Calculated properties

orthorhombic V$_{2}$Ni$_{2}$PtPd (space group Pmm2, orthorhombic), biaxially strained by -1.5% in the (100) plane by PBEsol => lowest ω$_{opt}$(Γ) (< 0 if imaginary) 81.44 cm-1